- gaseous SiF3(SMe), name: trifluoro(methanethiolato)silane: ωB97X-D3(BJ) q_Hirshfeld(Si) 0.54 e, Hirshfeld partial charge on each fluorine atom -0.18 e, Hirshfeld charge on the methanethiolato ligand 0.01 e
- SiO2 on Si3N4, Si atom (bonded to 3 N at 1.79 to 2.07 Å; 3.5 Å from the defect's centre; 6.2 Å into the amorphous Si3N4 from the interface) at an N vacancy (charge -3; 4.6 Å into the amorphous Si3N4 from the interface) in a stack: r²SCAN ΔSCF on HSE06 geometries (remark: atoms' shifts narrowly missed their lab check; one small model of the interface; atoms move off their sites; the frozen core made Si's shifts 12% too large in test molecules; not converged with the cell's size) Si 2p core-electron binding energy shift (ΔCEBE), zeroed at the interior average of the amorphous Si₃N₄ film without the defect -3.24 eV
- oxygen vacancy in TiN(001)/a-SiO₂/TiN(001) stack (+1.7 O/nm²), 5.8 Å from the electrode's outer plane at interface 1, in the amorphous SiO2, at a site bonded to 2 Si, 8.6×10¹³ per cm²: LAK (remark: one site in one model; not checked against measurements) formation energy at the Fermi energy of the electrode, using the O₂ molecule as the chemical potential reference 5.68 eV, E_scav of this O onto an interior N site of the electrode, that N pushed towards or into the interface (negative = favourable) 3.49 eV, energy change on transferring O from this site to a pre-existing N vacancy in the gate metal (negative if favorable) 1.16 eV, energy change on moving this site's O atom to the closer interface (negative if energetically favorable) 1.69 eV
- sapphire (aluminum(III) oxide), La-for-Al substitution, charge +2, spin 1, about C1 symmetry, nucleus: La with 10 O at 2.13 to 3.02 Å, part of the defect, 4.14 Å from the atom with the most spin: HSE06 (remark: the isotropic part lacks core polarization) eigenvalue of the ¹³⁹La hyperfine interaction tensor with the smallest absolute value 32.6 MHz, lanthanum-139 principal hyperfine constant A2 (second largest in magnitude) 65.3 MHz, largest-magnitude principal value of the ¹³⁹La hyperfine tensor 114 MHz
- otherwise H-saturated Si(001)(2×1) containing SB steps without rebonding, reaction AsH2C(CH3)3(g) → AsHC(CH3)3* + H* (dissociative adsorption) at two neighbouring atoms of a step's edge (bare Si and bare Si), 4.73 nm² cell: rev-vdW-DF2//r²SCAN+rVV10 (remark: r2SCAN+rVV10 missed its lab check on barriers; a spin crossing wasn't calculated) Ea (relative to the adsorbed state) 0.11 eV, saddle-point energy relative to the separated reactants -1.03 eV, activation energy of the reverse reaction starting from an intermediate 1.57 eV
- hydroxylated α-cristobalite SiO₂(101) (single silanols, 4.9 OH/nm²), band of the rock of CH3 bonded to N (the 2nd highest in wavenumber of 3 such; one mode per cell) at the reacting site after the step O-Hf(C5H5)(NMe2)2* → O-HfH(C5H5)(NMe2)* + MeN=CH2 (earlier: HfCp(NMe2)3 binds at O-H and loses NMe2 as HNMe2), 1.6 nm² cell: rev-vdW-DF2 (remark: such values missed their lab check in r2SCAN+rVV10; the product may have lower forms) harmonic vibrational wavenumber ν̃ 1112 cm⁻¹
- clean amorphous InGaZnO₄, Cl atom (bonded to Si, and to Zn of the surface) of intact adsorbed Si2Cl6, coverage 0.86 per nm²: r²SCAN ΔSCF on r²SCAN+rVV10 geometries (remark: its lab check passed, but had no case like this; one small patch, and a learned potential made the glass; at best metastable, as a reacted form is lower) Cl 2p3/2 XPS binding energy referred to the vacuum level of the surface before adsorption and calibrated to a single measured peak 205.86 eV
- elementary step cyclo[CH₂CH₂CH₂CH₂CH₂]* → cyclo[CH₂CH₂CH₂CH₂CH]* + H* on the Cu(111) surface: rev-vdW-DF2 (remark: this method missed its lab check) forward activation barrier from the adsorbed reactant 1.43 eV, apparent activation energy relative to the gas-phase reactant 0.98 eV